DFT results

1. CH3C(O)2CHC(CH2)O(ads) → CH3C(O)2CHC(CH)O(ads) + H(ads) on the Ru(10-15) surface: RPBE//rev-vdW-DF2 (remark: not checked against measurements) reaction energy (each species adsorbed separately) 0.32 eV
2. dissociation step *Mo(CO)5 → *Mo(CO)4 + *CO on the (110) facet of Mo: rev-vdW-DF2 (remark: this method puts whole depositions too far uphill) reaction energy (each species adsorbed separately) -0.51 eV